Task: estimate the rev-vdW-DF2 result for Si2Cl6 adsorbed on Si-terminated IrSi(011) (axes b < a < c) precovered with 19.1 Ir per nm² (1.57 nm² cell) (remark: the surface itself rearranges).
Answer: nearest-neighbour Cl_ads–Ir_surf distance 2.55 Å, maximum Cl-Si bond length within the adsorbate 2.09 Å and Si–Si bond length in the adsorbate 2.36 Å

Task: estimate the ωB97X-D3(BJ) result for the gas-phase oxidative addition NbHCp2 + SiH4 → NbH2(SiH3)Cp2.
Answer: entropy of reaction at 298 K and 1 bar -176.9 J/(mol K) and vibrational zero-point term in ΔrH 15.3 kJ mol⁻¹

Task: estimate the DLPNO-CCSD(T)/CBS//B3LYP-D4 plus ωB97M-V/SMD solvation result for the aqueous oxidation of the Si-H bond of SiH3-H by H2O2 with HCl (3 further explicit waters, etchant at 1 mol/L, its parts already together, one-step oxidation) (remark: this method missed its lab check; another saddle is lower in this method).
Answer: Gibbs free energy barrier at 25 °C (largest rise from the reactants or any preceding minimum) 145.8 kJ mol⁻¹ and log10 k (Eyring, per bond, k in s⁻¹, 25 °C, 1 M preassociated etchant) -12.8

Q: What does RPBE//r2SCAN+rVV10 give for fluorinated anatase TiO2(101) slab with 5.2 terminal F nm⁻² and 5.2 bridging F nm⁻², in which 2.6 O nm⁻² have been exchanged, each for 2 F (simulation cell with a 1.16 nm² cross-section parallel to the surface) (remark: a rebuilt layer, which a real surface needn't reach)?
A: The ΔV_vac relative to the unmodified surface, referenced to the bulk-like potential in the slab interior is -0.06 eV.

Task: estimate the RPBE-D3//r2SCAN+rVV10 result for PH3 on graphite(0001) (not dissociated, surface concentration 0.77E14 cm-2) (remark: not checked against measurements).
Answer: E_ads (negative for stable adsorption) -0.20 eV

Task: estimate the DD-PBE0 on HSE06 geometries result for B on Ga's site next to In on Ga's site in wurtzite GaN [P63mc] (charge +1, spin 1/2, about C1 symmetry, nucleus: B with 3 N at 1.51 to 1.54 Å, part of the defect, 2.78 Å from the atom with the most spin).
Answer: ¹¹B isotropic HFCC 0.12 MHz, b(¹¹B) (A∥ = a + 2b) 0.61 MHz, e²qQ/h for ¹¹B 3.66 MHz and N↑ − N↓ in the atom's Voronoi cell 0.000 electrons

Task: estimate the HISS result for Ni_{Zr} in monoclinic ZrO2 [No. 14] (total magnetic moment 2 μB for q = 0 and 1 μB for q = -1) (remark: the same atoms are lower as another defect; a lower electronic state was found; from an extrapolated curve; such barriers missed their lab check, and real ones can be far lower).
Answer: classical barrier to electron trapping by the defect in charge state 0, from configuration-coordinate curves 1.90 eV

Task: estimate the r2SCAN result for a Ga vacancy with added H near the interface of Al2SiO5 on GaN(0001) (3.5 Å into the GaN from interface 1, the Ga face, (0001), of GaN against Al2SiO5) (remark: one site in one model; a metastable level in HSE06; the defect moves or rebonds away from this site; includes a wider rearrangement of the stack; a broken-symmetry spin state; the same calculation in HSE06 missed its lab check).
Answer: Fermi level position above the GaN VBM where the stable charge state changes between +2 and +1 1.92 eV

Q: What does optB88-vdW//rev-vdW-DF2 give for IrCl(CO)3 adsorbed on Al-precovered Ir(111) with 11.6 Al atoms per nm² (1.03 nm² of surface per periodic cell) (remark: the same calculation in rev-vdW-DF2 missed its lab check on clean surfaces; the surface itself rearranges; an adsorbed state may be short-lived; it may split as it lands; the search may have missed a lower arrangement of the layer)?
A: The adsorption energy (negative values indicate binding) is -2.05 eV and the ΔE_ads relative to the clean surface (positive = weaker adsorption) is 1.18 eV.

Task: estimate the RPBE//rev-vdW-DF2 result for TiO on N/Ti-terminated TiN(100) (remark: the same calculation in rev-vdW-DF2 missed its lab check).
Answer: formation energy relative to Ti(s), H2O(g) and H2(g) -0.19 eV

Q: What does r2SCAN+rVV10 give for the etch step H(g) → H (on the site's neighbour Si), with the surface's Si-Si parted (the first reaction of H• near the Ge-Si back bond of (*Ge)(*Si)(*SiF)GeF) on Si0.5Ge0.5(100)-(2×1), with one F on each dimer atom (near the site: one Si that starts bonded to Si at 2.34, Si at 2.37, Si at 2.37 and Ge at 2.40 Å, 1.22 nm² cell) (remark: its k-points omit Γ, so the gap may be too wide; one random arrangement of the alloy)?
A: The calculated electronic gap of the starting thin slab model, counting surface states is 1.41 eV and the calculated post-reaction thin-slab bandgap (products adsorbed, surface states included) is 0.76 eV.

Task: estimate the rev-vdW-DF2 result for AlCl3 adsorbed on Al-terminated RuAl(100) precovered with 13.0 F per nm² (1.07 nm² of surface per periodic cell) (remark: the surface itself rearranges; the layer rearranges into a higher form than its reference, and a lower one may exist).
Answer: net charge of the adsorbed species by Bader analysis 0.05 e, change in surface work function after adsorption -0.45 eV and highest harmonic wavenumber of the adsorbate 595 cm-1

Task: estimate the optB88-vdW//rev-vdW-DF2 result for Al(CH3)3 adsorbed on Al/Ni-terminated NiAl(110) precovered with 1.2 dmap per nm² (1.64 nm² cell, dmap: 1-dimethylamino-2-propoxide) (remark: the same calculation in rev-vdW-DF2 missed its lab check on clean surfaces; the layer rearranges into a lower form than its reference; the search may have missed a lower arrangement of the layer; the clean surface's cell may differ in width; it binds differently on the clean surface).
Answer: ΔE_ads relative to the clean surface (positive = weaker adsorption) -0.21 eV

Q: What does rev-vdW-DF2//r2SCAN+rVV10 give for the reaction N2H4 → NH2* + NH2* (dissociative adsorption) on bare Cu(110) (1.08 nm² cell) (remark: r2SCAN+rVV10 missed its lab check on barriers; a structure isn't fully relaxed)?
A: The barrier height referenced to the adsorbed state is 0.78 eV, the relative energy of the transition state (zero = separated reactants) is -0.46 eV and the reverse reaction barrier is 2.35 eV.

Q: What does PBEsol on HSE06 geometries give for C on Ge's site next to a vacancy of Ge in diamond-cubic Ge [Fd-3m] (at the measured lattice, charge -2, spin 1, about Cs symmetry, nucleus: Ge with 1 C at 1.99 Å and 3 Ge at 2.48 to 2.51 Å, 1.99 Å from the atom with the most spin, mean of 3 alike) (remark: the isotropic part lacks core polarization)?
A: The isotropic component of the germanium-73 hyperfine tensor is 2.87 MHz and the b(⁷³Ge) (hyperfine tensor with A∥ = a + 2b) is -0.04 MHz.

Q: What does collision-limit rate theory on PBE0-D3(BJ)//ωB97X-D3(BJ) give for the gas-phase ligand exchange Ni(tmeda)Cl2 + Al(C2H5)3 → Ni(tmeda)(C2H5)Cl + Al(C2H5)2Cl (tmeda: tetramethylethylenediamine) (remark: not checked against measurements; no saddle was found, and the real rate may be far lower; a ground state's spin is unsure)?
A: The log10 of an upper bound on the high-pressure-limit rate coefficient in cm³ molecule⁻¹ s⁻¹ at 100 °C is -12.6, the log10 of an upper bound on the high-pressure-limit rate coefficient in cm³ molecule⁻¹ s⁻¹ at 200 °C is -11.8, the log10 of an upper bound on the high-pressure-limit rate coefficient in cm³ molecule⁻¹ s⁻¹ at 300 °C is -11.3 and the log10 of an upper bound on the high-pressure-limit rate coefficient in cm³ molecule⁻¹ s⁻¹ at 400 °C is -11.0.

Q: What does DD-RSH-CAM give for Mg_{i} in cubic ordered ZnSe0.25S0.75 [No. 215] (ordered phase of the alloy)?
A: The minimum Mg–S interatomic distance in charge state +2 is 2.61 Å.

Q: What does PBEsol on r2SCAN geometries give for La diffusion by exchange with a vacancy in cubic AuAl2 [No. 225] (on the Al sublattice, in a pair with one Al vacancy) (remark: not checked against measurements)?
A: The solute–vacancy binding energy (positive = attractive) is 1.79 eV.

Q: What does rev-vdW-DF2//r2SCAN+rVV10 give for the reaction H(surface) + 1/2 Cl2(g) → Cl(surface) + 1/2 H2(g) on H-terminated 4H-SiC(0001) (one H per top Si) with 3.1 H per nm² replaced by Cl (simulation cell with a 0.98 nm² cross-section parallel to the surface) (remark: r2SCAN+rVV10 missed its lab check on metals; on the hexagonally stacked one of this polytype's two terraces)?
A: The mean reaction energy between zero coverage and this coverage is -1.80 eV.

Q: What does r2SCAN+rVV10 give for the reaction Sr* + 2 F* + 2 CF3COOH(g) → Sr vacancy + Sr(CF3COO)2(g) + 2 HF(g) at a top Sr atom (originally bonded to 7 F) on (111) SrF2 surface (simulation cell with a 1.29 nm² cross-section parallel to the surface) (remark: this method missed its lab check on which materials etch)?
A: The overall reaction energy per atom removed is 5.68 eV.

Q: What does HSE06 ΔSCF on r2SCAN geometries give for Ga_{P} in zinc-blende GaP [No. 216] (charge -2, atom: P with 4 Ga at 2.33 to 2.39 Å, 3.9 Å from the defect) (remark: such values missed their lab check, which had only other elements; one k-point can split like atoms by about 0.3 eV)?
A: The change in phosphorus 2p binding energy from its perfect-crystal value is -0.68 eV.

Q: What does TASK give for an interstitial H atom close to the interface between SiO2 and Si(001) (model no. 2) (0.1 Å into Si from interface 1, 2 Si bonds at q = +1, 1 Si bonds at q = -1) (remark: one site in one model; a metastable level in HSE06; includes a wider rearrangement of the stack; its rebonding leaves an atom further out short of a bond; the same calculation in HSE06 missed its lab check)?
A: The Fermi energy relative to the Si VBM at which charge states 0 and -1 are equally stable is 0.46 eV.

Q: What does r2SCAN+rVV10 give for the reaction O-H* + O-GaEt2* → (O)2GaEt* + C2H6 (later ligand exchange; following O-H* + GaEt3 → O-GaEt2* + C2H6; the grafted Ga is bonded to two O of the surface) on amorphous InGaZnO4 with an areal OH density of 6.9 groups/nm² (cell cross-section 1.16 nm² parallel to the surface) (remark: one patch of a glass that a learned potential made)?
A: The d(H–C) at the TS (bond formed) is 1.31 Å, the transition-state interatomic distance of the O–H bond broken in the reaction is 1.34 Å, the transition-state interatomic distance of the Ga–C bond broken in the reaction is 2.19 Å and the νi(TS), lower bound is 961 cm-1.

Q: What does PBEsol give for the Cl-for-Si substitution at the coincidence interface of Ru(0001) on tetragonal MoSi2(110) (1 solute per 1.24 nm², 7:19 surface unit cell match, twist angle 4.2°, Ru strain 1.6% and 1.3%) (remark: not checked against measurements; an idealized interface, with no sites tried inside the Ru)?
A: The solute binding energy at the most stable site relative to a substitutional site in bulk MoSi2, negative if bound is -1.44 eV.

Task: estimate the r2SCAN result for grain boundary diffusion of S along the Σ5 (310)[001] symmetric tilt grain boundary in fcc Au (remark: this method missed its lab check; may depend on the cell's width).
Answer: energy barrier for migration along [1-30] of the pair formed by S on an Au site and an Au vacancy 0.64 eV

Task: estimate the r2SCAN result for K_{Si} in orthorhombic NiSi [No. 62] (remark: not checked against measurements).
Answer: solution energy of K relative to bulk K and bulk Si 4.63 eV

Q: What does HSE06 give for the V_{O}-Ca_{Hf} associate in monoclinic HfO2 (charge -1, spin 1/2, on the O site with 3 Hf at a mean 2.08 Å, about C1 symmetry, nucleus: O with 3 Hf at 2.04 to 2.18 Å, 3.73 Å from the atom with the most spin)?
A: The ¹⁷O Fermi contact term is -7.75 MHz, the A_dip(¹⁷O) (A∥ = A_iso + 2A_dip) is -1.40 MHz, the ¹⁷O nuclear quadrupole coupling e²Qq/h is 1.17 MHz, the nuclear quadrupole coupling asymmetry η is 0.67, the N↑ − N↓ in the atom's Voronoi cell is 0.035 electrons and the site-projected net spin of s character (PAW sphere) is 0.001 electrons.

Task: estimate the PBEsol on rescaled r2SCAN geometries result for the substitutional Ti-Cl pair (both on Mo sites) in cubic Mo [No. 229] (separated by 2.60 Å, their lattice sites by 3.15 Å, 4 host atoms adjacent to both, 108-site supercell) (remark: the same calculation in r2SCAN missed its lab check on indium's pairs in Cu and Ag).
Answer: binding energy Eb (positive values indicate an attractive interaction) 0.166 eV

Task: estimate the HSE06 result for Zr on La's site next to a vacancy of O in hexagonal La2O3 [P-3m1] (charge 0, spin 1/2, on the O site with 4 La at a mean 2.39 Å, about Cs symmetry, nucleus: La with 7 O at 2.36 to 2.69 Å, 3.99 Å from the atom with the most spin, mean of 2 alike) (remark: this charge is never the stable one).
Answer: N↑ − N↓ in the atom's Voronoi cell 0.005 electrons, d contribution to the site's PAW-sphere spin magnetisation 0.003 electrons and f component of the site's PAW-sphere spin magnetisation 0.001 electrons

Task: estimate the HISS result for an O vacancy with added 2 H near the interface of SiO2 on the polar faces of 4H-SiC (3.1 Å into a-SiO2 from interface 1, SiO2/4H-SiC(0001) (Si face)) (remark: one site in one model; a metastable level in HSE06; the passivant doesn't stay bonded at the defect; the same calculation in HSE06 missed its lab check).
Answer: defect level (+4/+3) above EV of 4H-SiC 0.47 eV

Q: What does r2SCAN+rVV10 give for the reaction O-GaEt2* + NH2 → O-GaEt(CH2CH2)* + NH3 (hydrogen abstraction by a radical; following O-H* + GaEt3 → O-GaEt2* + C2H6; the grafted Ga is bonded to one O and one OH of the surface) on α-cristobalite SiO2(101) surface with 4.9 single silanol groups/nm² (calculated in a cell of 1.63 square nanometers)?
A: The vacuum-aligned highest occupied eigenvalue of the initial slab is -6.14 eV, the E_LUMO − E_vac of the slab before reaction is -1.47 eV and the change in the supercell dipole moment along the outward surface normal from the pre-reaction surface to the TS is 0.32 e Å.

Task: estimate the r2SCAN+rVV10 result for a surface O atom (bonded to 2 H and Zn; donating 2 H bonds to O; 0.6 Å above the adsorbate-free surface's top heavy atom) beside reacted Si2Cl6 (split into Cl5Si2 (on O) and Cl (on Zn)) on hydroxylated wurtzite ZnO(0001) surface with 5.6 OH per nm² in bridge sites (areal coverage of 0.92 per square nanometer) (remark: the slab has an unscreened polarization field; other products may be lower).
Answer: minimum bond distance r_min(O–H) 0.98 Å, longest O–H bond length 1.00 Å, oxygen–zinc bond length 2.04 Å and r(H···O) of the shortest donated H-bond 1.70 Å